compound & space group & case & theory & remark & result \\
\hline
Co$_{4}$RuNb & F$\bar{4}$3m & - & vdW-DF-C09 & - & DOS near E$_{F}$ (about ±0.4 eV) 1.439 states/eV per atom; spin polarisation near the Fermi level -35.69 %; highest spin moment of any atom 1.260 Bohr magnetons \\
BaZnP & C2/m & - & BEEF-vdW & doubtful: it includes the strain energy of another functional's geometry & formation energy -0.7 eV/atom \\
Al$_{8}$CoHf$_{2}$ & Cmmm & Pb substituting for Al (site 1 of 3), site fraction 1/24 & r2SCAN+rVV10 & - & DOS near E$_{F}$ (about ±0.4 eV) 0.352 states/eV per atom \\
Co3NiIn12 & Amm2 & - & PET-OMat-S (machine-learned potential) & - & v$_{t}$ (polycrystal) 1.955 km s⁻¹; Debye temperature from elastic constants 234.6 K \\
YLa$_{2}$Mg & P4mm & - & hybrid DFT (HSE06) & - & DOS near E$_{F}$ (about ±0.4 eV) 1.086 states/eV per atom \\
W2TiMoS8 & Pmm2 & O substituting for S (next to 2 Mo and 1 W), 1 in 32 & r2SCAN+D3(BJ) & - & ΔE$_{sub}$ -1.0 eV \\
VCs$_{2}$F$_{4}$ & I4/mmm & - & PBEsol+DMFT & not the ground state & max. long-lived d moment (PM state) 2.968 Bohr magnetons; largest instantaneous d-electron local moment 3.002 Bohr magnetons \\
Nb$_{3}$Ti$_{2}$N$_{5}$ & C2/m & - & PET-MAD-S 1.6 (machine-learned potential) & - & bulk modulus B 275 GPa \\
ZnMg$_{2}$N$_{2}$ & C2/m & - & MACE-MPA-0 (machine-learned potential) & doubtful: it relaxed to a cell whose proportions differ from the given one's by over 8% & average volume per atom 13 Å³/atom \\
NbZrNO$_{3}$ & P2$_{1}$ & In substituting for Zr, site fraction 1/4 & DFT-PBEsol & - & ΔE$_{sub}$ 7.1 eV \\
In2Si2O7 & C2/m & Nb substituting for Si, 25% Nb & DFT-PBEsol & doubtful: differences from other cells or methods may come from unequal k-meshes, smearings or other settings & highest spin moment of any atom 0.123 Bohr magnetons \\
Pb4SnSeTe4 & I4mm & - & DFT-PBEsol & doubtful: the gap is so narrow that the bands may be crossed or inverted & theoretical direct band gap 0.129 eV \\
InGaAl2B2P6 & P1 & - & DFT (LDA) & - & hole effective mass m$_{h}$* harmonically averaged over directions 0.278 mₑ \\
Ta$_{2}$TiSi$_{4}$Ge$_{2}$ & P1 & - & DFT-PBEsol & - & theoretical band-gap energy 0.0 eV \\
Mo$_{3}$WTaN$_{5}$ & P3m1 & neutral antisite Ta on the W sublattice, 40-atom simulation cell & r2SCAN+rVV10 & - & DOS near E$_{F}$ (about ±0.4 eV) 0.435 states/eV per atom \\
Al$_{2}$Ru$_{3}$Ti & Cmmm & (010) surface, 6.3-Å-thick slab & DFT (LDA) & - & theoretical band-gap energy 0.0 eV \\
Ta4VN5 & P-6m2 & - & SG4 & - & DOS near E$_{F}$ (about ±0.4 eV) 0.103 states/eV per atom \\
Co$_{2}$PbF$_{6}$ & P$\bar{3}$1m & neutral F vacancy, 27 atoms per supercell, pure elements as reference & BLYP & doubtful: it includes the strain energy of another functional's geometry & formation energy E$_{f}$ 4.2 eV \\
Y$_{4}$CaSrO$_{8}$ & F$\bar{4}$3m & - & BLYP & - & m$_{e}$* 0.44 mₑ \\
PrB$_{4}$ (praseodymium tetraboride) & P4/mbm & (100) surface, 3.6-Å-thick slab & DFT-PBEsol & - & mean NN distance 1.828 Å; slab thickness between the outermost nuclei 2.545 Å; min. internuclear distance 1.536 Å \\
SnAgNaBeSe$_{4}$ & I$\bar{4}$ & - & DFT (r2SCAN) & - & m$_{e}$* 0.17 mₑ \\
AlPtLa & Pnma & - & DFT (r2SCAN) & - & DOS near E$_{F}$ (about ±0.4 eV) 0.507 states/eV per atom \\
AlAuSr$_{2}$ & R3m & neutral Sr vacancy (site 2 of 2), 52 atoms per supercell, pure elements as reference & DFT (r2SCAN) & - & formation energy E$_{f}$ 2.0 eV \\
UNI & - & neutral N vacancy in a sheet, 24 atoms per supercell, pure elements as reference & DFT (r2SCAN) & - & formation energy E$_{f}$ 3.4 eV \\
Li3SbNi2O6 & C2/m & (010) surface, 4.5 Å film & LDA+U & doubtful: it includes the strain energy of another functional's geometry & surface energy per unit area 1.8 J/m2 \\
Mo$_{4}$W$_{3}$Ta & Immm & - & HISS & - & DOS near E$_{F}$ (about ±0.2 eV) 0.301 states/eV per atom \\
VBa$_{3}$O$_{6}$ & Cmc2$_{1}$ & Cs substituting for Ba (7-fold site), 16.7% Cs substitution & DFT (r2SCAN) & doubtful: the cells may differ in a second way, such as a distortion that only some of them made, so their differences needn't come from the stated change & total magnetization of the cell 1 Bohr magnetons \\
Zn$_{5}$La$_{4}$Ca & P4/mmm & (110) surface, 10.4-Å-thick slab & DFT (r2SCAN) & - & work function Φ 2.9 eV \\
MnAg2Au6Cu2 & C2/m & - & DFT-PBEsol & - & average volume per atom 16 Å³/atom \\
Rh$_{2}$PtCdO$_{6}$ & Cmmm & neutral antisite Pt on the Rh sublattice, 30 atoms per supercell, pure elements as reference & DFT (r2SCAN) & - & formation energy E$_{f}$ 0.5 eV \\
Al$_{4}$Ni$_{3}$Rh & P4/mmm & (110) surface, 8.2-Å-thick slab & r2SCAN+rVV10 & - & DOS near E$_{F}$ (about ±0.2 eV) 0.511 states/eV per atom \\
Zn$_{7}$HgSeTe$_{7}$ & Pm & Sb substituting for Te (site 3 of 7), site fraction 1/14 & DFT (r2SCAN) & - & theoretical widest DOS gap near the Fermi level E$_{F}$ 0.757 eV; theoretical energy gap between occupied and unoccupied states 0.000 eV \\